{"formula": "CsNa2TaSe3S", "sg": "Cm, #8", "xc": "GGA-PBEsol", "harmonic average of the effective mass of holes over crystal directions [m_0]": 1.019, "isotropic shear modulus μ (Hill approximation) [GPa]": 6.13, "E_Hill [GPa]": 16.30, "highest Γ-point phonon frequency of the simulation cell [cm⁻¹]": 415.5, "ΔE_mix vs. I-42m CsNa2TaS4 and I-42m CsNa2TaSe4 [meV per atom]": -1.138, "ν_VRH": 0.330}
{"formula": "Al2V2O7 (aluminum vanadium oxide)", "sg": "C2/c, #15", "xc": "GGA-PBEsol", "harmonic average of the effective mass of holes over crystal directions [m_0]": 1.961, "isotropic shear modulus μ (Hill approximation) [GPa]": 54.14, "E_Hill [GPa]": 142.6, "maximum local spin moment [μ_B]": 0.775, "ν_VRH": 0.317, "polycrystalline longitudinal sound velocity [km s⁻¹]": 7.505}
{"formula": "Cs2N3Cl", "sg": "P4/mbm, #127", "xc": "HSE", "remark": "doubtful", "harmonic average of the effective mass of holes over crystal directions [m_0]": 3.092}
{"formula": "NaLiScSbS4", "sg": "P2/m", "xc": "HSE", "harmonic average of the effective mass of holes over crystal directions [m_0]": 0.320, "ΔE_mix vs. P2/m Na2ScSbS4 and P2/m Li2ScSbS4 [meV per atom]": 0.044}
{"formula": "Ba3Sr3Bi2SbCl3", "sg": "Cm, #8", "xc": "r²SCAN", "harmonic average of the effective mass of holes over crystal directions [m_0]": 0.571, "isotropic shear modulus μ (Hill approximation) [GPa]": 9.09, "E_Hill [GPa]": 23.63, "ΔE_mix vs. R3m BaSrSbCl and R3m BaSrBiCl [meV per atom]": -0.307, "ν_VRH": 0.300, "polycrystalline longitudinal sound velocity [km s⁻¹]": 2.580}
{"formula": "ordered HfS0.5Se1.5", "sg": "P2/m, #10", "case": "two-dimensional structure, 1L", "xc": "r²SCAN", "harmonic average of the effective mass of holes over crystal directions [m_0]": 0.204}
{"formula": "Sr3CoC3P2N", "sg": "Pm, #6", "xc": "r²SCAN", "remark": "doubtful", "harmonic average of the effective mass of holes over crystal directions [m_0]": 0.744}
{"formula": "ordered In0.5Ga0.5LuO3", "sg": "C2/m, #12", "xc": "optB88-vdW", "harmonic average of the effective mass of holes over crystal directions [m_0]": 1.087}
{"formula": "KRbSn2O3 (potassium rubidium tin oxide)", "sg": "R-3m, #166", "xc": "HSE", "harmonic average of the effective mass of holes over crystal directions [m_0]": 0.245}
{"formula": "At2Br", "sg": "C2, #5", "case": "two-dimensional structure, 3L", "xc": "HSE06+D3(BJ)", "remark": "doubtful", "harmonic average of the effective mass of holes over crystal directions [m_0]": 1.105}
{"formula": "CsK2Cl3", "sg": "Immm", "xc": "HSE12", "remark": "doubtful", "harmonic average of the effective mass of holes over crystal directions [m_0]": 1.478}
{"formula": "ordered Lu2Sn1.5Ge0.5O7", "sg": "R-3m, #166", "xc": "GGA-PBEsol", "remark": "doubtful", "harmonic average of the effective mass of holes over crystal directions [m_0]": 1.110}